{"compound": "3C-SiC", "space_group": "F-43m", "system": "vacancy of Si, in its lowest form at each charge", "method": "r2SCAN meta-GGA", "remark": "the same atoms are lower as another defect; not checked against measurements", "relaxation volume (charge +1, Fermi level at the valence band top) [Å³]": 3.3, "relaxation volume (charge +1, Fermi level at the conduction band bottom) [Å³]": 2.8, "slope of the formation energy with tensile biaxial strain in the (001) plane (charge +1, Fermi level at the valence band top, minimum over orientations) [meV/%]": -72, "slope of the formation energy with tensile biaxial strain in the (001) plane (charge +1, Fermi level at the valence band top, maximum over orientations) [meV/%]": -58, "slope of the formation energy with tensile strain under uniaxial stress along [110] (charge +1, Fermi level at the valence band top, minimum over orientations) [meV/%]": -65, "slope of the formation energy with tensile strain under uniaxial stress along [110] (charge +1, Fermi level at the valence band top, maximum over orientations) [meV/%]": -12}